Calculated properties

V at a Σ = 19 (116)[1$\bar{1}$0] symmetric tilt GB in body-centred cubic Mo (one segregated atom for every 0.61 nm² of boundary) was studied in GGA-PBEsol (remark: the same calculation in r2SCAN missed its lab check), where its segregation energy at the most stable site, relative to a substitutional site in bulk Mo (negative = favorable segregation) equals -0.32 eV.